## sodium cerium titanium oxide NaCeTiO4 (space group P4/nmm)
r²SCAN+U results
DOS effective mass md* of the conduction band: 2.2 m_0
effective DOS Nc (T = 300 K): 8e+19 cm^-3
energy distance to the next-lowest conduction band with the same spin orientation: 0.00 eV
energy separation to the opposite-spin conduction band minimum: 0.02 eV
hole effective mass mp*: 4.0 m_0
density-of-states mass md* for holes: 2.7 m_0

## V6GaSb (space group Pm-3)
r²SCAN results
plasma energy: 2.65 eV
root mean square (RMS) electron velocity on the Fermi surface: 1.75 ×10⁵ m/s
product of electrical resistivity ρ and carrier mean free path λ: 13.3 ×10⁻¹⁶ Ω m²
transport spin polarization Pt: -13 %

## Sc-Mn-Fe compound Sc2Mn2Fe15 (space group R-3m)
r²SCAN results
Sc local moment: -0.57 Bohr magnetons
Mn local moment: 3.57 Bohr magnetons

## Ba-Pt-Zn compound BaPt4Zn9 (space group I4/mcm)
r²SCAN results
N(EF) with SOC: 0.42 per eV per atom

## Sr2Mn2O4Te (space group Pnma)
r²SCAN results
magnetic moment: 0.00 Bohr magnetons per atom

## mercury aluminum chloride HgAlCl4 (space group P-1)
r²SCAN+rVV10 results
DOS effective mass md* of the conduction band: 2.0 m_0
effective DOS Nc (T = 300 K): 7.2e+19 cm^-3
energy of the next conduction band above the lowest one: 2.26 eV
hole effective mass mp*: 4.8 m_0
density-of-states mass md* for holes: 9.4 m_0
effective density of states for holes at T = 300 K: 7.2e+20 cm^-3

## Sr-Ni-Ga compound Sr4NiGa3 (space group Pmm2)
r²SCAN results
strontium 4d density of states at the Fermi energy per eV per strontium atom: 0.52
nickel 3d density of states at the Fermi energy per eV per nickel atom: 0.64
gallium 4s density of states at the Fermi energy per eV per gallium atom: 0.023
gallium 4p density of states at the Fermi energy per eV per gallium atom: 0.90

## Mg-Cu compound Mg15Cu (space group P-6m2)
r²SCAN results
Mg–Cu nearest-neighbor distance: 3.00 Å
minimum Mg–Mg interatomic distance: 3.04 Å

## Mg2PdPt (space group I4/mmm)
r²SCAN results
unscreened Drude plasma frequency ħω_p: 6.87 eV
minimum unscreened plasma energy over polarizations: 6.29 eV
lowest plasmon energy ħω_pl: 15.50 eV
localised surface plasmon Q factor (−ε1/ε2) for 633 nm light: 0.88
opaque-surface solar absorptance α_sol: 28 %
fraction of daylight transmitted by a 10-nm-thick film: 33 %

## La3PSe6 (space group Cmc21)
r²SCAN+rVV10 results
m*h,∥c: 0.54 m_0
hole effective mass along a: 2.2 m_0
b-axis hole effective mass: 3.4 m_0

## Ni-Pt compound NiPt5 (space group Cmmm)
r²SCAN results
mean atoms-in-molecules (AIM) basin volume for Ni: 9.8 Å3
mean atoms-in-molecules (AIM) basin volume for Pt: 15.7 Å3

## rubidium uranium plutonium selenide Rb2UPuSe4 (space group P2/m)
r²SCAN+rVV10 results
per-atom electron population of the occupied Rb(4p) states: 6.0
EF-referenced center of mass of the occupied Rb 4p partial DOS: -12.35 eV
per-atom electron population of the occupied U(6d) states: 2.0
per-atom electron population of the occupied U(5f) states: 3.1
EF-referenced center of mass of the occupied U 5f partial DOS: -0.72 eV
per-atom electron population of the occupied Pu(6d) states: 1.9

## Pt-Cu-Sn compound PtCu2Sn8 (space group C2/m)
r²SCAN results
450 nm reflectance: 66 %
550 nm reflectance: 68 %
633 nm reflectance: 69 %
650 nm reflectance: 69 %

## Y-Mg-Cu-Ag compound Y3Mg3CuAg2 (space group P-62m)
r²SCAN results
per-atom electron population of the occupied Y(4d) states: 2.3
EF-referenced center of mass of the occupied Y 4d partial DOS: -1.56 eV
per-atom electron population of the occupied Cu(3d) states: 9.8
EF-referenced center of mass of the occupied Cu 3d partial DOS: -3.11 eV
per-atom electron population of the occupied Ag(4d) states: 9.7
EF-referenced center of mass of the occupied Ag 4d partial DOS: -5.38 eV

## sodium magnesium tin selenide Na2MgSnSe4 (space group C2)
r²SCAN with spin–orbit coupling results
valence-band spin splitting Δv: 5 meV
valence-band linear Rashba/Dresselhaus spin-splitting coefficient: 0.14 eV Å
conduction band spin-splitting energy: 0.00 meV
coefficient α of the linear-in-k spin splitting in the conduction band: 0.12 eV Å

## Cs3Pu2Cl9 (space group R-3c)
r²SCAN+U results
enthalpy of formation: -2.41 eV/atom